Cs2GaLuO4(301) surface in I-4, No. 82
functional: r2SCAN
surface energy per unit area: 0.77 J/m^2

Ag7HgZrNb7O24 in R3
functional: r2SCANh
cell volume per atom: 12.3 Å³/atom

AlCaLiMgS4 in Pc, No. 7
functional: r2SCAN
formation enthalpy: -1.70 eV per atom

Ba3N3Sc in C2/m, No. 12
functional: r2SCAN
cell volume per atom: 21.5 Å³/atom

C2NO2Y6 in C2/m, No. 12
functional: r2SCAN
formation enthalpy: -1.78 eV per atom

B6OsReRu(001) surface in Ama2, No. 40
functional: r2SCAN
surface energy per unit area: 3.04 J/m^2

CaMgS4Sn2 in R-3m, No. 166
functional: r2SCAN+rVV10
mass per unit volume: 3.97 g/cc
energy relative to competing phases: 116 meV atom⁻¹
cohesive energy (E_coh): 4.10 eV per atom

V2O5 (vanadium pentoxide) in C2/m, No. 12, temperature: 300
functional: r2SCAN+U
c-axis lattice thermal conductivity at room temperature from the Boltzmann transport equation with r2SCAN+U: 1.11 W/(m K)
measured: V2O5 (Pmmn): thermal conductivity 4.4 W/(m K) (298 K)

LuBiCl6 in Amm2
functional: r2SCAN
net magnetization: 0.00 Bohr magnetons per atom

Ir3Mg2V in P4/mmm, No. 123
functional: r2SCAN
remark: the magnetic order is undecided
net magnetization: 0.00 Bohr magnetons per atom

GaAlSi2As2 in P63mc
functional: r2SCAN+rVV10
formation enthalpy: -0.30 eV per atom

Ag2MgSnSe4 in I-4
functional: HSE06
calculated band gap: 1.30 eV